Simulation summary

Within PBE+D3(BJ), germanium replacing arsenic in In2NAs (P-4m2, No. 115) (site fraction 1/8) is found to have a density of states N(E) averaged over approximately EF ± 0.4 eV of 0.242 states/eV per atom.
Within WC, vanadium replacing titanium in anti-CdI2-type dititanium monoxide (P-3m1, No. 164) (25% V substitution) is found to have a density of states N(E) averaged over approximately EF ± 0.4 eV of 0.599 states/eV per atom.
Within PBE+D3(BJ), a neutral Se vacancy (site 1 of 3) in LiTi3Se6 (P-3m1) (30-atom cell) is found to have a density of states N(E) averaged over approximately EF ± 0.4 eV of 0.523 states/eV per atom.
Antimony replacing tin in SnGe6C (P3m1, No. 156) (site fraction 1/4) was studied in r²SCAN+D3(BJ), where its density of states N(E) averaged over approximately EF ± 0.4 eV equals 0.102 states/eV per atom.
Within optB88-vdW, a substitutional boron atom in α-elemental tin (Fd-3m, No. 227) (site fraction 1/32) is found to have a density of states N(E) averaged over approximately EF ± 0.4 eV of 0.139 states/eV per atom.
A neutral Ge vacancy (site 4 of 5) in SnGe5Si2 (R3m) (32-atom cell) was studied in GFN1-xTB (tight binding), where its density of states N(E) averaged over approximately EF ± 0.4 eV equals 0.260 states/eV per atom.
Within PBE, a neutral missing oxygen atom (next to 2 Ir and 1 Ti) in TiIrO4 (Cmmm, No. 65) (supercell size: 24 atoms) is found to have a density of states N(E) averaged over approximately EF ± 0.4 eV of 0.447 states/eV per atom.
A neutral missing silicon atom (next to 4 Ge, 1 Si and 5 W) in W3Ge2Si4 (I4/mmm, No. 139) (supercell size: 36 atoms) was studied in PBEsol, where its density of states N(E) averaged over approximately EF ± 0.4 eV equals 0.293 states/eV per atom.
Within LDA, arsenic replacing sulfur (next to 3 Zr) in ZrMoS4 (P-6m2, No. 187) (site fraction 1/16) is found to have a density of states N(E) averaged over approximately EF ± 0.4 eV of 0.309 states/eV per atom.
Within r²SCAN, a neutral missing molybdenum atom in TiMoRh3Co3 (P4mm, No. 99) (supercell size: 32 atoms) is found to have a density of states N(E) averaged over approximately EF ± 0.4 eV of 0.781 states/eV per atom and a spin polarization around the Fermi energy of -39.28 %.
Antimony replacing tantalum in a sheet of tantalum(IV) selenide (25% Sb substitution) was studied in PBE (remark: doubtful), where its density of states N(E) averaged over approximately EF ± 0.4 eV equals 0.447 states/eV per atom.
Within r²SCAN, PdPtCd4Zn2 (Pmm2, No. 25) is found to have a density of states N(E) averaged over approximately EF ± 0.4 eV of 0.333 states/eV per atom.
Gallium replacing boron in hexagonal rhenium diboride (site fraction 1/16) was studied in PBEsol, where its density of states N(E) averaged over approximately EF ± 0.4 eV equals 0.216 states/eV per atom.
Within PBEsol, neutral antisite silicon on the tin sublattice (site 2 of 4) in Sn2Si5 (R3m, No. 160) (supercell size: 42 atoms) is found to have a density of states N(E) averaged over approximately EF ± 0.4 eV of 0.077 states/eV per atom.
Within r²SCAN, tin replacing aluminum (4-fold site) in InAl3C3 (P-6m2, No. 187) (16.7% Sn substitution) is found to have a density of states N(E) averaged over approximately EF ± 0.4 eV of 0.188 states/eV per atom.
A neutral missing tantalum atom in ordered Ta0.2Nb0.8N (P-6m2, No. 187) (supercell size: 40 atoms) was studied in r²SCAN+rVV10, where its density of states N(E) averaged over approximately EF ± 0.4 eV equals 0.185 states/eV per atom.